Q: What does r²SCAN give for In substituting for Pb (site 3 of 3) in Pb3CdS2Te2 (space group Pm) (8.33% In)?
A: The a-axis lattice constant is 7.493 Å, the lattice constant b is 4.399 Å, the unit-cell parameter c is 7.582 Å, the mean distance between the dopant and its 6 nearest neighbours is 3.169 Å and the volumetric strain based on volume per atom is 0.489 %.

Q: What does r²SCAN give for sodium (Na) (space group Im-3m, no. 229)?
A: The a-axis lattice constant is 4.226 Å.
In the lab, Na (Im-3m) shows a = 4.3 Å (298 K).

Task: estimate the r²SCAN result for CuMgRhZr (space group F-43m, no. 216).
Answer: a-axis lattice constant 6.383 Å

Q: What does r2SCAN+D3(BJ) give for Br4RbSTa (space group C2, no. 5)?
A: The a-axis lattice constant is 12.07 Å, the lattice constant b is 5.208 Å and the unit-cell parameter c is 7.336 Å.

Task: estimate the r²SCAN result for AlNb2Ru3 (space group P4/mmm, no. 123).
Answer: a-axis lattice constant 3.110 Å and unit-cell parameter c 9.281 Å

Q: What does rVV10 give for CdHgTe2 (space group P21/c, no. 14)?
A: The a-axis lattice constant is 6.316 Å, the lattice constant b is 6.536 Å, the unit-cell parameter c is 14.66 Å, the density is 6.886 g/cc, the nearest-neighbor distance averaged over all atoms is 2.776 Å and the angle β between the conventional lattice vectors a and c is 115.1 deg.

Task: estimate the r²SCAN result for AlGe2LaTi (space group I-4m2, no. 119).
Answer: a-axis lattice constant 4.111 Å and unit-cell parameter c 12.03 Å

Q: What does r²SCAN give for vanadium on the Ge site in scheelite hafnium germanate (1 in 4)?
A: The a-axis lattice constant is 4.869 Å, the unit-cell parameter c is 10.50 Å, the mean distance between the dopant and its 4 nearest neighbours is 1.811 Å and the volumetric strain based on volume per atom is 0.403 %.

Task: estimate the r²SCAN result for Ir2Pt19Rh15 (space group Cm, no. 8) (close pair).
Answer: a-axis lattice constant 11.64 Å, lattice constant b 11.60 Å, unit-cell parameter c 8.688 Å and shortest Ir–Ir distance 2.650 Å

Q: What does r²SCAN give for InPd4Sc2Zn (space group R-3m, no. 166)?
A: The a-axis lattice constant is 4.540 Å, the unit-cell parameter c is 22.33 Å, the density is 8.696 g/cc, the nearest-neighbor distance averaged over all atoms is 2.711 Å and the closest atom–atom distance is 2.690 Å.

Task: estimate the r²SCAN result for Cu4HfY (space group P4/mmm, no. 123).
Answer: a-axis lattice constant 3.348 Å, unit-cell parameter c 8.606 Å, density 8.976 g/cc, nearest-neighbor distance averaged over all atoms 2.679 Å and closest atom–atom distance 2.623 Å

Task: estimate the r²SCAN result for SrAu2Ga2 (space group Cmme).
Answer: a-axis lattice constant 6.321 Å, lattice constant b 6.364 Å and unit-cell parameter c 10.62 Å

Q: What does r²SCAN give for Mg on the Zn site (site 2 of 2) in CdHgTe4Zn2 (space group R3m, no. 160) (1 in 8)?
A: The a-axis lattice constant is 4.496 Å, the unit-cell parameter c is 44.21 Å, the mean distance between the dopant and its 4 nearest neighbours is 2.795 Å and the volumetric strain based on volume per atom is 1.074 %.

Task: estimate the r²SCAN result for zinc-blende CdSe (space group F-43m).
Answer: a-axis lattice constant 6.138 Å, density 5.497 g/cc, nearest-neighbor distance averaged over all atoms 2.658 Å and closest atom–atom distance 2.658 Å
Experimentally, it has a = 6.05 Å (sphalerite, 298 K) and a density of 5.674 g/cm³ (sphalerite).

Q: What does r²SCAN give for AuHf2Ta (space group P4/mmm, no. 123)?
A: The a-axis lattice constant is 3.299 Å, the unit-cell parameter c is 7.228 Å, the density is 15.52 g/cc, the nearest-neighbor distance averaged over all atoms is 2.945 Å and the closest atom–atom distance is 2.940 Å.

Task: estimate the r²SCAN result for As on the Ge site (site 2 of 2) in Ge3Mo12Pt (space group Pmmm, no. 47) (1 in 6).
Answer: a-axis lattice constant 4.947 Å, lattice constant b 4.952 Å, unit-cell parameter c 9.895 Å, mean distance between the dopant and its 12 nearest neighbours 2.764 Å and volumetric strain based on volume per atom -0.019 %